r2SCAN+U gives monoclinic CoMnO(AsO4) (C2/c, #15) a magnetic moment of 0.00 μB/atom.
PBE predicts that Gd3BO6 (Cmc21) has a magnetic moment of 0.00 μB/atom.
r2SCAN predicts that Mn4FeIr3N (P4/mmm) has a magnetic moment of 0.34 μB/atom.
HSE06 gives Li2MnO2 (I212121) a magnetic moment of 0.00 μB/atom.
r2SCAN+D3 gives monoclinic CaF2·6H2O (C2, #5) a magnetic moment of 0.00 μB/atom.
r2SCAN gives hexagonal HfMnSb (P63/mmc, #194) a magnetic moment of 1.01 μB/atom.
r2SCAN+U predicts that FeMoO4·H2O (C2/c) has a magnetic moment of 0.00 μB/atom.
r2SCANh predicts that MoO3-II (P21/m, #11) has a magnetic moment of 0.00 μB/atom.